{"compound": "Mg4AuSn", "space_group": "R-3m", "system": "Ga-on-Mg substitution (10-fold site), 1 out of 16", "method": "r2SCAN", "lattice constant a [Å]": 4.644, "lattice constant c [Å]": 22.65, "mean distance from the doped site to its 10 nearest neighbours [Å]": 3.027, "change in volume per atom [%]": -1.104}
{"compound": "Na2HSI", "space_group": "P-1", "system": "Bi-on-S substitution, 1 out of 6", "method": "HSE06", "lattice constant a [Å]": 7.240, "lattice constant b [Å]": 4.586, "lattice constant c [Å]": 8.072, "mean distance from the doped site to its nearest neighbour [Å]": 1.818, "change in volume per atom [%]": 4.845}
{"compound": "La2IrRhP2O2", "space_group": "P-4m2", "system": "Mn substituting for Rh, 1 in 4", "method": "r2SCAN", "lattice constant a [Å]": 4.001, "lattice constant c [Å]": 8.632, "mean distance from the doped site to its 4 nearest neighbours [Å]": 2.224, "change in volume per atom [%]": -0.753}
{"compound": "Cu2ZnSnS4", "space_group": "I-42m", "system": "Hg substituting for Cu, 1 in 8", "method": "r2SCAN", "lattice constant a [Å]": 5.480, "lattice constant c [Å]": 10.92, "mean distance from the doped site to its 4 nearest neighbours [Å]": 2.540, "change in volume per atom [%]": 3.526}
{"compound": "ilmenite-type magnesium metagermanate", "system": "Hf-on-Mg substitution, 1 out of 8", "method": "r2SCAN", "lattice constant a [Å]": 5.037, "lattice constant c [Å]": 13.82, "mean distance from the doped site to its 6 nearest neighbours [Å]": 2.066, "change in volume per atom [%]": 4.431}
{"compound": "ZrTaC2", "space_group": "R-3m", "method": "r2SCAN", "lattice constant a [Å]": 3.236, "lattice constant c [Å]": 31.79}
{"compound": "SrNbIr", "space_group": "P4/nmm", "method": "r2SCAN", "lattice constant a [Å]": 4.560, "lattice constant c [Å]": 7.348}
{"compound": "orthorhombic perovskite potassium niobate", "system": "Ca-on-K substitution, 1 out of 6", "method": "r2SCAN", "lattice constant a [Å]": 3.991, "lattice constant b [Å]": 5.648, "lattice constant c [Å]": 5.656, "mean distance from the doped site to its 12 nearest neighbours [Å]": 2.769, "change in volume per atom [%]": -2.029}